DFT results

Q: What does r2SCAN+rVV10 with HSE06 band edges give for interstitial Li in 1T-HfS2 (P-3m1) (with the pure elements as reservoirs) (remark: a lower state may be missing; not checked against measurements)?
A: The ΔHf (EF = E_VBM + Eg/2) is -2.38 eV and the favoured charge state with the Fermi energy at the middle of the band gap is 1 e.

Task: estimate the r2SCAN with HSE06 band edges result for the point defect Cr_Si in 4H-carborundum (at the 2b position with 4 carbon neighbors averaging 1.89 Å away, atoms exchanged with the elements in their pure form) (remark: not checked against measurements).
Answer: ΔHf (EF = E_VBM + Eg/2) 2.39 eV and favoured charge state with the Fermi energy at the middle of the band gap 0.00 e